DFT results

Task: estimate the PBE+D3 result for Nb3Br8 (R-3m).
Answer: magnetization M 0.00 Bohr magnetons per atom

Task: estimate the BLYP result for Nb (Im-3m).
Answer: magnetization M 0.00 Bohr magnetons per atom

Q: What does MS2 give for Zr5Ge3 (P63/mcm)?
A: The magnetization M is 0.00 Bohr magnetons per atom.

Q: What does HSE06+D3 give for L10 MnPt (remark: in its own antiferromagnetic order)?
A: The magnetization M is 0.00 Bohr magnetons per atom.